Simulation summary

[r2SCAN meta-GGA] B₂N₇P₂Pa (No. 31): B_0 = 100 GPa
[VASP (PBEsol with hybrid band edges)] as-grown Si:Ga (Ga concentration 10^20.33 cm⁻³, growth at 900 °C): log10 of the hole concentration in cm⁻³ = 20.32, acceptor level E_A = 0.0431 eV, log10 of the compensating charge density in cm⁻³ = 18.34, chemical-potential supersaturation = 0.418 eV